First-principles data

Within PBEsol, Al3Pt3PdGe [P1] is found to have a mean bond length at the Pt site for 7-fold coordination of 2.615 angstrom.